According to DD-r2SCAN, the Cu-B pair (Cu$_\text{i}$–B$_\text{Si}$) in low quartz (SiO$_2$) (net magnetization 1 μB (q = +1), 0 μB (q = 0)) has a mass-weighted displacement ΔQ between charge states +1 and 0 of 6.24 amu^½ Å and a maximum atomic displacement between charge states +1 and 0 of 0.64 Å.

At the r²SCAN level, the vacancy-Zn pair (V$_\text{Al}$–Zn$_\text{Al}$) in wurtzite AlN (net magnetization 2 μB (q = 0), 3 μB (q = -1)) (remark: the spin is unsure; may be a broken-symmetry spin state) shows a mass-weighted displacement ΔQ between charge states 0 and -1 of 0.82 amu^½ Å and a maximum atomic displacement between charge states 0 and -1 of 0.07 Å.

At the HSE06 level, the vacancy-Ge pair (V$_\text{Si}$–Ge$_\text{Si}$) in 4H-SiC (space group P6$_3$mc, no. 186) (both defects at cubic (k) sites of the Si sublattice, net magnetic moment 2 μB when the charge is -2 and 1 μB when it is -3) (remark: the spin is unsure; the pair isn't bound at some charges) shows a mass-weighted displacement ΔQ between charge states -2 and -3 of 0.71 amu^½ Å and a maximum atomic displacement between charge states -2 and -3 of 0.07 Å.

At the r²SCAN level, the vacancy-Mg pair (V$_\text{O}$–Mg$_\text{Hf}$) in ordered Hf$_{0.5}$Zr$_{0.5}$O$_2$ (space group Pc, no. 7) (at an O site coordinated by 2 Hf and 1 Zr (mean distance 2.11 Å), magnetic moment 1 μB in charge state +1 and 0 μB in charge state 0) (remark: one charge is never the lowest (negative U)) shows a mass-weighted displacement ΔQ between charge states +1 and 0 of 2.47 amu^½ Å and a maximum atomic displacement between charge states +1 and 0 of 0.15 Å.

At the HSE06 level, the Li-F pair (Li$_\text{Zn}$–F$_\text{O}$) in InGaZnO$_4$ (space group P2/m, no. 10) (cation-ordered cell, O site with 3 In + 1 Zn neighbours and average bond length 2.12 Å, M = 2 μB at charge +2, M = 1 μB at charge +1) (remark: one charge would lose its carrier to a band) shows a mass-weighted displacement ΔQ between charge states +2 and +1 of 2.72 amu^½ Å and a maximum atomic displacement between charge states +2 and +1 of 0.14 Å.

According to r²SCAN, Ga on P's site in zinc-blende GaP (space group F-43m) (net spin 2 μB at charge 0 and 1 μB at charge -1) (remark: the spin is unsure) has a mass-weighted displacement ΔQ between charge states 0 and -1 of 2.05 amu^½ Å and a maximum atomic displacement between charge states 0 and -1 of 0.12 Å.

According to HISS, As on O's site in wurtzite ZnO (space group P63mc) (net spin 2 μB at charge +1 and 1 μB at charge 0) has a mass-weighted displacement ΔQ between charge states +1 and 0 of 2.67 amu^½ Å and a maximum atomic displacement between charge states +1 and 0 of 0.22 Å.

According to HSE06, a Ga vacancy near the Al$_2$SiO$_5$/GaN(0001) interface (in GaN, 6.1 Å from interface 1 (GaN (0001), Ga face, against Al$_2$SiO$_5$), 4 N neighbours) (remark: one site in one model; the defect moves or rebonds away from this site; not converged with the cell's size; this method missed its lab check; includes rebonding) has a mass-weighted displacement ΔQ between charge states +3 and 0 of 12.4 amu^½ Å.

At the HSE06 level, the O interstitial near the interfaces of a HfO$_2$/SiO$_2$/Si(110) gate stack (2.3 Å into the amorphous HfO2 from interface 3, the second interface of SiO2 with HfO2, bonded to 3 Hf + 1 O at charge 0, bonded to 2 Hf at charge -2) (remark: one site in one model; one charge is only metastable; not converged with the cell's size; this method missed its lab check; includes rebonding) shows a mass-weighted displacement ΔQ between charge states 0 and -2 of 16.4 amu^½ Å.

At the r²SCAN level, N on O's site in HfO2 (space group Pca21) (on the O site with 3 Hf neighbours at a mean 2.10 Å, net spin 0 μB at charge +3 and 1 μB at charge +2) (remark: it has rearranged away from the named sites) shows a mass-weighted displacement ΔQ between charge states +3 and +2 of 5.28 amu^½ Å and a maximum atomic displacement between charge states +3 and +2 of 0.65 Å.

According to r²SCAN, the Sb-Bi pair (Sb$_\text{Si}$–Bi$_\text{Si}$) in Si-I (net magnetization 1 μB (q = +1), 0 μB (q = 0)) (remark: it has rearranged away from the named sites; the pair isn't bound at some charges) has a mass-weighted displacement ΔQ between charge states +1 and 0 of 10.01 amu^½ Å and a maximum atomic displacement between charge states +1 and 0 of 0.69 Å.

According to HSE06, a Cu dopant on a Mg site in periclase (MgO) (net magnetization 1 μB (q = 0), 0 μB (q = -1)) has a mass-weighted displacement ΔQ between charge states 0 and -1 of 1.47 amu^½ Å and a maximum atomic displacement between charge states 0 and -1 of 0.19 Å.

According to HSE06, interstitial C near the interface of Al2O3 on 4H-SiC(0001) (3.1 Å into the amorphous Al2O3 from interface 1, the Si face, (0001), of 4H-SiC against Al2O3, bonded to 1 Al + 2 O at charge +2, bonded to 4 Al at charge -4) (remark: one site in one model; includes a wider rearrangement of the stack; the defect moves or rebonds away from this site; its depth differs with its charge; this method missed its lab check; includes rebonding) has a mass-weighted displacement ΔQ between charge states 0 and -3 of 25.4 amu^½ Å.

At the HSE06 level, an In vacancy in the interface region of HfO$_2$ on In-terminated InAs(001) (6.7 Å into the InAs from interface 2, the lower cation-terminated (001) face of InAs against HfO2, at a site bonded to 4 As) (remark: one site in one model; one charge is only metastable; the defect moves or rebonds away from this site; this method missed its lab check; includes rebonding) shows a mass-weighted displacement ΔQ between charge states +1 and -3 of 25.7 amu^½ Å.

According to DD-r2SCAN, the vacancy-Se pair (V$_\text{As}$–Se$_\text{As}$) in zinc-blende GaAs (space group F$\bar{4}$3m, no. 216) (net magnetization 1 μB (q = +1), 0 μB (q = 0)) (remark: one charge is never the lowest (negative U)) has a mass-weighted displacement ΔQ between charge states +1 and 0 of 10.93 amu^½ Å and a maximum atomic displacement between charge states +1 and 0 of 0.89 Å.

At the HSE06 level, Cd on Ga's site next to a vacancy of Ga in wurtzite GaN (space group P63mc) (net spin 1 μB at charge +1 and 0 μB at charge 0) (remark: the same atoms are lower as another defect) shows a mass-weighted displacement ΔQ between charge states +1 and 0 of 1.91 amu^½ Å and a maximum atomic displacement between charge states +1 and 0 of 0.14 Å.

According to HISS, a Tc dopant on a Si site in β-Si$_3$N$_4$ (net magnetization 1 μB (q = 0), 0 μB (q = -1)) has a mass-weighted displacement ΔQ between charge states 0 and -1 of 1.38 amu^½ Å and a maximum atomic displacement between charge states 0 and -1 of 0.11 Å.

At the DD-r2SCAN level, a Zr monovacancy in zircon-type ZrSiO$_4$ (net magnetization 1 μB (q = +1), 0 μB (q = 0)) shows a mass-weighted displacement ΔQ between charge states +1 and 0 of 2.21 amu^½ Å and a maximum atomic displacement between charge states +1 and 0 of 0.19 Å.

According to HSE06, indium vacancy near the Al$_2$O$_3$/In$_{0.5}$Ga$_{0.5}$As(110) interface (7.0 Å from interface 2 on the In$_{0.5}$Ga$_{0.5}$As side, lower In$_{0.5}$Ga$_{0.5}$As (110) abutting Al$_2$O$_3$, 4×As coordination) (remark: one site in one model; the defect moves or rebonds away from this site; this method missed its lab check; includes rebonding) has a mass-weighted displacement ΔQ between charge states +1 and -2 of 23.6 amu^½ Å.

According to r²SCAN, an interstitial Cu atom in α-Al$_2$O$_3$ (net magnetization 1 μB (q = +2), 0 μB (q = +1)) has a mass-weighted displacement ΔQ between charge states +2 and +1 of 1.31 amu^½ Å and a maximum atomic displacement between charge states +2 and +1 of 0.15 Å.

At the HSE06 level, V_C near the SiO$_2$/4H-SiC(1$\bar{1}$00) interface (site bonded to 1 O + 3 Si, 4H-SiC region, 0.2 Å from interface 1) (remark: one site in one model; one charge is only metastable; the defect moves or rebonds away from this site; its rebonding leaves an atom further out short of a bond; not converged with the cell's size; this method missed its lab check; includes rebonding) shows a mass-weighted displacement ΔQ between charge states 0 and -2 of 4.1 amu^½ Å.

According to HISS, the H-Zn pair (H$_\text{i}$–Zn$_\text{In}$) in bixbyite In$_2$O$_3$ (In site, CN = 6 (O), d$_{avg}$ = 2.19 Å, M = 1 μB (q = +1), 0 μB (q = 0), metastable at q = +1) has a mass-weighted displacement ΔQ between charge states +1 and 0 of 3.46 amu^½ Å and a maximum atomic displacement between charge states +1 and 0 of 0.30 Å.

At the HSE06 level, interstitial oxygen near the interface between amorphous Al$_2$O$_3$ and the underlying amorphous In$_3$GaZn$_2$O$_8$ (2.2 Å from interface 1 inside amorphous Al$_2$O$_3$, coordinated by 1 Al + 1 In + 1 O in the +2 charge state and by 2 Al + 1 In in the -2 state) (remark: one site in one model; not converged with the cell's size; this method missed its lab check; includes rebonding) shows a mass-weighted displacement ΔQ between charge states 0 and -1 of 9.6 amu^½ Å.

According to r²SCAN, Zr on Cd's site in zinc-blende CdTe (space group F-43m) (net spin 0 μB at charge +2 and 1 μB at charge +1) has a mass-weighted displacement ΔQ between charge states +2 and +1 of 2.85 amu^½ Å and a maximum atomic displacement between charge states +2 and +1 of 0.06 Å.